Computed values

DFT-r2SCAN run on AlPS2Te2 (space group P1) finished: formation energy = -0.39 eV atom⁻¹
PET-OMAD-S (machine-learned potential) run on RhSn2 (space group I4/mcm, no. 140) finished: formation energy = -0.46 eV atom⁻¹
BEEF-vdW run on LuInV2O8 (space group I-4, no. 82) finished: formation energy = -2.51 eV atom⁻¹
AM05 run on ScZrRh2 (space group Fm-3m) finished: formation energy = -0.85 eV atom⁻¹
DFT-HSE06 run on Hf3Ru6In2Ga (space group Immm, no. 71) finished: formation energy = -0.65 eV atom⁻¹
optB88-vdW run on SrAuSi2P3 (space group P21/m) (remark: doubtful: it includes the strain energy of another functional's geometry) finished: formation energy = -0.45 eV atom⁻¹
SevenNet-l3i5 (machine-learned potential) run on In2Al (space group I4/mcm) (remark: doubtful: it relaxed to a cell whose proportions differ from the given one's by over 8%) finished: formation energy = 0.05 eV atom⁻¹
optB88-vdW run on Pd2InGa (space group P4/mmm, no. 123) finished: formation energy = -0.47 eV atom⁻¹
DFT-PBEsol run on HgBe4Se4Te (space group Imm2, no. 44) finished: formation energy = -0.54 eV atom⁻¹
DFT (LDA) run on CdBe4S2Se3 (space group R3m, no. 160) finished: formation energy = -0.82 eV atom⁻¹
SG4 run on TaN (tantalum nitride) (space group P63/mmc, no. 194) finished: formation energy = -1.07 eV atom⁻¹; vs experiment: TaN (phase not stated): formation enthalpy -58.2 kcal/mol (298 K)
rev-vdW-DF2 run on AuCuBr6 (space group R-3, no. 148) finished: formation energy = -0.36 eV atom⁻¹
DFT-HSE06 run on Mg2Si2PSb3 (space group C2, no. 5) finished: formation energy = -0.19 eV atom⁻¹
DFT (LDA) run on BiSbS2O6F2 (space group Pm, no. 6) finished: formation energy = -1.56 eV atom⁻¹
mBEEF run on Sr3Ca2ZnN3Cl3 (space group Cm) finished: formation energy = -1.49 eV atom⁻¹
optB88-vdW run on ZnSnSb2 (zinc tin antimonide) (space group I-42d, no. 122) (remark: doubtful: it includes the strain energy of another functional's geometry) finished: formation energy = -0.04 eV atom⁻¹
DFT-HSE06 run on GeSn3 (space group Cmme, no. 67) finished: formation energy = 0.13 eV atom⁻¹
DFT-PBEsol run on Zr2RhGe (space group P21/m, no. 11) finished: formation energy = -0.82 eV atom⁻¹
DFT-PBEsol run on Al2NP (space group Pmc21, no. 26) finished: formation energy = -0.87 eV atom⁻¹
DFT (LDA) run on Rb3NbO4 (space group Imm2, no. 44) finished: formation energy = -2.51 eV atom⁻¹
SCAN+rVV10 run on SrPdAg4 (space group P-6m2, no. 187) finished: formation energy = -0.27 eV atom⁻¹
DFT-PBEsol run on ZnBi2SnO6 (space group R3, no. 146) finished: formation energy = -1.41 eV atom⁻¹
DFT-r2SCAN run on monoclinic V6C5 (space group C2/m, no. 12) finished: formation energy = -0.71 eV atom⁻¹
PET-OMat-S (machine-learned potential) run on RbAg2AuS2 (space group C2/m) finished: formation energy = -0.49 eV atom⁻¹
DFT-r2SCAN run on Mg2HgZn5S8 (space group P3m1, no. 156) finished: formation energy = -1.05 eV atom⁻¹
DFT (LDA) run on PdNi2InSb (space group P3m1) finished: formation energy = -0.29 eV atom⁻¹
DFT-PBEsol run on NbW2MoSi8 (space group Cmmm, no. 65) finished: formation energy = -0.52 eV atom⁻¹
vdW-DF2 run on MoV (space group Pm-3m, no. 221) finished: formation energy = -0.12 eV atom⁻¹
rev-vdW-DF2 run on In3PAsSb (space group C222, no. 21) (remark: doubtful: it includes the strain energy of another functional's geometry) finished: formation energy = -0.12 eV atom⁻¹
optB86b-vdW run on Ti2PdAg (space group Fm-3m, no. 225) (remark: doubtful: it includes the strain energy of another functional's geometry) finished: formation energy = -0.14 eV atom⁻¹
DFT-PBEsol run on TaMoCo4 (space group F-43m, no. 216) finished: formation energy = -0.13 eV atom⁻¹
DFT-r2SCAN run on MgCu2SiSTe3 (space group Cm) finished: formation energy = -0.44 eV atom⁻¹